Relaxed structures from a DFT study of a free-standing (100) film of 6 cation layers cut from antipolar orthorhombic (Pbca) Hf0.5Zr0.5O2; indexed on a 10.0 × 5.2 × 5.1 Å cell, Hf and Zr in alternate planes, with 1 × (3 O replaced by 2 N) on each face per 27 Å² cell

They can include metastable forms, forms that only their symmetry keeps from distorting, and reference structures, such as a clean host or a free molecule. Many lattices were held, and may come from another functional. Learned potentials proposed many of the starting structures, and made any amorphous part.

A film (6 Hf, 4 N, 18 O and 6 Zr atoms), relaxed in r2SCAN+rVV10:
34
Lattice="5.0634 0 0 0 5.2385 0 0 0 28.6" pbc="T T F"
O 0.096 4.052 6.997
O 2.642 1.4 7.791
Zr 4.008 2.887 8.165
Hf 1.256 5.199 8.159
N 0.133 1.429 9.097
N 2.628 4.076 9.27
O 0.128 4.005 9.618
Zr 3.941 0.149 10.448
Hf 1.328 2.565 10.466
O 3.191 1.983 11.226
O 0.718 0.741 11.491
O 0.644 3.317 12.208
O 3.188 4.579 12.196
Zr 3.816 2.793 13.1
Hf 1.301 5.078 13.174
O 5.054 1.24 14.094
O 2.536 1.36 14.053
O 2.548 3.859 14.505
O 0.003 3.979 14.546
Hf 1.237 2.458 15.425
Zr 3.786 0.173 15.499
O 1.896 0.699 16.392
O 4.414 1.961 16.402
O 1.821 3.362 17.107
O 4.411 4.603 17.374
Hf 1.21 5.185 18.134
Zr 3.659 2.767 18.15
O 2.409 1.386 18.983
N 4.973 1.459 19.329
N 2.405 4.049 19.502
Zr 3.594 0.268 20.437
Hf 1.281 2.582 20.443
O 4.959 4.021 20.816
O 2.442 1.433 21.603

A film (6 Hf, 4 N, 18 O and 6 Zr atoms), relaxed in r2SCAN+rVV10:
34
Lattice="5.0634 0 0 0 5.2385 0 0 0 28.6" pbc="T T F"
O 5.058 3.991 7.013
Zr 3.92 2.883 8.304
Hf 1.077 5.006 8.359
O 2.53 1.267 8.845
O 0.012 1.367 9.053
N 2.509 3.927 9.272
N 5.036 3.92 9.654
Zr 3.71 0.149 10.411
Hf 1.323 2.469 10.463
O 3.234 2.02 11.316
O 0.76 0.665 11.361
O 0.721 3.258 12.247
O 3.192 4.597 12.182
Zr 3.832 2.788 13.124
Hf 1.297 5.062 13.132
O 5.058 1.231 14.051
O 2.537 1.353 14.053
O 2.549 3.873 14.488
O 0.012 3.992 14.545
Hf 1.245 2.457 15.405
Zr 3.785 0.173 15.485
O 1.9 0.705 16.388
O 4.419 1.965 16.37
O 1.828 3.364 17.084
O 4.414 4.605 17.365
Zr 3.659 2.765 18.128
Hf 1.214 5.184 18.122
O 2.412 1.386 18.97
N 4.977 1.466 19.312
N 2.414 4.047 19.485
Zr 3.6 0.27 20.42
Hf 1.286 2.584 20.429
O 4.971 4.03 20.806
O 2.45 1.435 21.587

A film (6 Hf, 4 N, 18 O and 6 Zr atoms), relaxed in r2SCAN+rVV10:
34
Lattice="5.0634 0 0 0 5.2385 0 0 0 28.5" pbc="T T F"
O 5.045 3.986 6.998
Zr 3.908 2.879 8.291
Hf 1.066 5.001 8.344
O 2.52 1.262 8.83
O 0 1.361 9.039
N 2.498 3.924 9.261
N 5.025 3.915 9.639
Zr 3.7 0.145 10.4
Hf 1.313 2.462 10.446
O 0.748 0.659 11.348
O 3.227 2.018 11.297
O 0.715 3.256 12.224
O 3.185 4.597 12.18
Zr 3.824 2.788 13.109
Hf 1.285 5.053 13.117
O 5.053 1.238 14.032
O 2.52 1.358 14.023
O 2.536 3.862 14.498
O 0.005 3.985 14.514
Zr 3.769 0.183 15.428
Hf 1.236 2.437 15.412
O 1.856 0.653 16.344
O 4.389 1.983 16.348
O 1.774 3.274 17.164
O 4.41 4.623 17.238
Hf 1.226 5.087 18.095
Zr 3.878 2.837 18.15
O 2.556 1.34 18.879
N 0.026 1.337 19.224
N 2.524 4.026 19.464
O 5.049 3.907 19.837
Hf 1.442 2.464 20.198
Zr 3.684 0.239 20.258
O 2.535 1.395 21.502

A film (6 Hf, 4 N, 18 O and 6 Zr atoms), relaxed in r2SCAN+rVV10:
34
Lattice="5.0634 0 0 0 5.2385 0 0 0 28.6" pbc="T T F"
O 0.076 4.053 6.994
O 2.611 1.416 7.781
Zr 3.989 2.89 8.164
Hf 1.238 5.201 8.154
N 0.106 1.423 9.097
N 2.614 4.087 9.274
O 0.115 4.004 9.608
Zr 3.935 0.144 10.46
Hf 1.316 2.562 10.455
O 3.176 1.982 11.22
O 0.693 0.746 11.502
O 0.625 3.327 12.177
O 3.173 4.584 12.23
Zr 3.81 2.789 13.107
Hf 1.286 5.073 13.173
O 2.505 1.385 14.041
O 0.002 1.265 14.112
O 5.061 3.962 14.5
O 2.523 3.849 14.56
Zr 3.764 0.16 15.443
Hf 1.229 2.441 15.485
O 1.855 0.678 16.389
O 4.428 1.956 16.415
O 4.362 4.532 17.129
O 1.865 3.269 17.348
Hf 1.112 5.071 18.122
Zr 3.734 2.668 18.169
O 4.956 1.221 18.986
N 2.44 1.061 19.332
N 5.011 3.799 19.505
Hf 1.089 2.291 20.395
Zr 3.84 5.227 20.481
O 2.518 3.682 20.789
O 5.053 1.16 21.606

A film (6 Hf, 4 N, 18 O and 6 Zr atoms), relaxed in r2SCAN+rVV10:
34
Lattice="5.0634 0 0 0 5.2385 0 0 0 28.6" pbc="T T F"
O 2.531 3.995 7.014
Zr 3.672 2.915 8.321
Hf 1.446 5.034 8.345
O 0.076 1.391 8.87
O 2.6 1.306 9.042
N 0.029 3.958 9.273
N 2.557 3.98 9.657
Hf 1.249 2.497 10.406
Zr 3.904 0.177 10.484
O 0.75 0.686 11.356
O 3.269 2.012 11.355
O 0.682 3.346 12.137
O 3.259 4.661 12.28
Zr 3.846 2.816 13.129
Hf 1.332 5.087 13.139
O 0.047 1.286 14.057
O 2.532 1.409 14.057
O 2.55 3.884 14.549
O 0.061 3.999 14.493
Zr 3.806 0.181 15.416
Hf 1.271 2.461 15.476
O 1.894 0.703 16.389
O 4.463 1.98 16.377
O 4.395 4.554 17.109
O 1.901 3.289 17.334
Zr 3.772 2.688 18.143
Hf 1.15 5.091 18.108
O 4.99 1.242 18.962
N 2.475 1.083 19.318
N 5.039 3.817 19.485
Hf 1.122 2.312 20.376
Zr 3.871 0.007 20.463
O 2.545 3.707 20.777
O 0.022 1.18 21.586
